Simulation summary

YGaN2 (R-3m, No. 166) was studied in r²SCAN-L, where its harmonic average of the effective mass of holes over crystal directions equals 0.746 m_0.
Within PBEsol, Ag2Se (Cmcm, No. 63) (fixed Ag2S cell) (remark: doubtful) is found to have a harmonic average of the effective mass of holes over crystal directions of 0.387 m_0. In experiments on unstrained Ag2Se (P212121), the hole mass is 0.54 m_e.
Within MS2, Mo3WTe8 (Imm2, No. 44) (remark: doubtful) is found to have a harmonic average of the effective mass of holes over crystal directions of 1.474 m_0.
Within PBEsol, Hf2Ge2TiO10 (R3m, No. 160) is found to have a harmonic average of the effective mass of holes over crystal directions of 0.926 m_0.
Ag4SF2 (I4/mmm, No. 139) was studied in r²SCAN+D3(BJ), where its harmonic average of the effective mass of holes over crystal directions equals 0.799 m_0.
Within vdW-DF-cx, HgZn2S2Se (R3m, No. 160) (remark: doubtful: the gap is so narrow that the bands may be inverted) is found to have a harmonic average of the effective mass of holes over crystal directions of 0.138 m_0.
Sr4PBiS (I4mm, No. 107) (under an applied pressure of 2 GPa) was studied in v2-sregTM, where its harmonic average of the effective mass of holes over crystal directions equals 0.499 m_0.
Cd3Zn3S2Se4 (P3m1) was studied in mBJ, where its harmonic average of the effective mass of holes over crystal directions equals 0.607 m_0.
Na2CdGeSe3Te (Cm, No. 8) was studied in SOGGA, where its harmonic average of the effective mass of holes over crystal directions equals 0.758 m_0.
BeHgGe2As4 (Aem2, No. 39) was studied in r2SCAN (remark: doubtful: the gap is so narrow that the bands may be inverted), where its harmonic average of the effective mass of holes over crystal directions equals 0.071 m_0.
C2INO (P-1, No. 2) was studied in r²SCAN+rVV10, where its harmonic average of the effective mass of holes over crystal directions equals 1.734 m_0.
GeHfO3 (Pm-3m, No. 221) was studied in PBEsol (remark: doubtful), where its harmonic average of the effective mass of holes over crystal directions equals 1.646 m_0.